First-principles data

Ca2CoPdN (P4/mmm) / r²SCAN / formation energy: -0.66 eV per atom